1. CrO2(110)/Pt2Si(100) junction, fit 2: r2SCAN+rVV10 interface separation energy 1.49 J/m², shortest interatomic distance across the interface 1.66 Å, contact potential 0.586 eV
2. ZnTe(111)A/Ag2BaS2(0001) junction, fit 2: r2SCAN+rVV10 interface separation energy 0.771 J/m², shortest interatomic distance across the interface 2.38 Å, interface dipole potential step ΔV 0.351 eV
3. Tm(0001)/Cs2GeF6(111) junction: r2SCAN+rVV10 (remark: this method failed a lab check: work of separation) interface separation energy 0.199 J/m²
4. Ag(110)/GaF3(10-14) junction: r2SCAN+rVV10 (remark: this method failed a lab check: work of separation) interface separation energy 0.444 J/m²
5. NaBr(100)/MgSiAs2(110) junction, fit 3: r2SCAN+rVV10 interface separation energy 0.317 J/m², shortest interatomic distance across the interface 2.71 Å, interface dipole potential step ΔV -0.929 eV
6. Cu(111)/CeO2(111) junction: r2SCAN+rVV10 (remark: this method failed a lab check: work of separation) interface separation energy 1.26 J/m²
7. R-3c AlF3(11-20) on P21/c HfO2(10-1): r2SCAN+rVV10 interface separation energy 1.74 J/m², shortest interatomic distance across the interface 1.78 Å, interface dipole potential step ΔV 2.03 eV
8. YTaO4(001)/hexagonal GaN(11-20) junction: r2SCAN+rVV10 interface separation energy 2.55 J/m², shortest interatomic distance across the interface 1.87 Å, interface dipole potential step ΔV 0.612 eV